reaction Mo(C6H6)2(g) + 3 NH3(g) → Mo(s) + 9/2 C2H4(g) + 3 HCN(g) by r²SCAN+rVV10//rev-vdW-DF2 (remark: this method missed its lab check, putting depositions too far uphill) => E$_{elec}$(products) − E$_{elec}$(reactants) 6.51 eV, ΔG$_{rxn}$ (200 °C, each gas at 1 bar) 2.88 eV, ΔG$_{rxn}$ (300 °C, each gas at 1 bar) 2.21 eV, ΔG$_{rxn}$ (400 °C, each gas at 1 bar) 1.55 eV